Calculated properties

Task: estimate the HSE06 result for Ge2BiSbTe5 (R3m) (at 1.5 GPa) (remark: doubtful: the step to a band edge, which was taken from another method's bands, may not hold here).
Answer: computed band gap 0.3 eV

Task: estimate the LDA result for ScAlN2 (P-6m2).
Answer: minimum optical phonon frequency ω_min at the Γ point (imaginary modes negative) -51.58 cm⁻¹ and relative permittivity εr (electronic contribution, averaged over directions) 6.261